Compound; Symmetry; System; Theory; Energy per atom referenced to the Cm-ordered phase with 46% unlike pairs [meV per atom]
PbCd2ZnSe4; P1; P1 configuration, 58% heteroatomic pairs; hybrid DFT (HSE06); -4.356